Calculations on MoO2Cl2 adsorbed on a full inhibitor layer of butanethiol (bound by BuSH → C4H9S* + ½ H2; 7.0 per nm²) on clean rhodium (111) surface (0.99 nm² supercell) with r2SCAN+rVV10 (remark: r2SCAN+rVV10's magnetism here may be an artefact) yield a closest Mo···H contact, Mo of the molecule to H of an inhibitor of 3.16 angstrom, an elevation of the precursor's Mo above the highest non-hydrogen atom of the undisturbed layer of 3.1 angstrom and a Bader charge of the adsorbate of -0.29 e. Calculations on MoO2Cl2 adsorbed on a full inhibitor layer of (dimethylamino)dimethyl(3,3,3-trifluoropropyl)silane (bound by SiMe2(C2H4CF3)(NMe2) → SiC7H15NF3* + ½ H2; 2.0 per nm²) on clean molybdenum (110) surface (1.54 nm² supercell) with r2SCAN+rVV10 (remark: the adsorbed precursor is ionized, so this holds only at about one per cell) yield a closest Mo···H contact, Mo of the molecule to H of an inhibitor of 2.94 angstrom, an elevation of the precursor's Mo above the highest non-hydrogen atom of the undisturbed layer of -1.0 angstrom and a Bader charge of the adsorbate of -0.47 e.